The Ru impurity on the (111) surface of copper (Fm-3m, no. 225) (stepped (557) surface, unreconstructed, close-packed {100}-faceted steps, 12.4 Å terraces, atomic Ru adsorbed at hcp terrace sites 7.6 Å apart parallel to the step) was studied in PBEsol (remark: not checked against measurements; on a coarse k-mesh), where its relative energy ΔE with respect to the preferred terrace adatom site equals 0.04 eV.
Within PBEsol, the Cd impurity on the (111) surface of palladium (Fm-3m, no. 225) (Cd adsorbed at a terrace fcc site, one atom every 8.2 Å along the step direction, unreconstructed stepped (332) surface with 12.7 Å wide terraces separated by close-packed, {111}-microfaceted B steps) (remark: not checked against measurements; on a coarse k-mesh) is found to have a relative energy ΔE with respect to the preferred terrace adatom site of 0.01 eV.